Calculated properties

Calculations on a single Ag adatom on Ni(100) with RPBE yield a d$_{min}$(adatom–Ni) at the saddle point of the lowest-energy hopping path of 2.56 Å, a perpendicular height at the transition state for the most favourable hop, referenced to the clean surface's highest atom of 2.17 Å, a Bader charge at the transition state of the lowest-barrier hop of 0.03 e and a magnitude of the adatom's Hirshfeld spin moment at the transition state of the lowest-barrier hop of 0.02 Bohr magnetons.